Calculated properties

Within r2SCAN molecular dynamics, the recoil ejection of Si(NH2) from the surface of β-Si3N4(0001) surface with 6.0 NH2/nm² and 6.0 NH/nm² (Si(NH2) launched as a whole with 22.62 eV along the outward normal, its Si having 3 bonds to surface N and lying 2.27 Å below the outermost atom, 1.50 nm² surface cell, T = 0 K, single trajectory) is found to have an upward displacement of the Si(NH2) after 5.4 fs of 0.530 Å, an upward displacement of the Si(NH2) after 10.84 fs of 1.01 Å, an upward displacement of the Si(NH2) after 17.65 fs of 1.54 Å, an upward displacement of the Si(NH2) after 25.56 fs of 2.04 Å, an upward displacement of the Si(NH2) after 35.01 fs of 2.55 Å and an upward displacement of the Si(NH2) after 45.03 fs of 3.02 Å.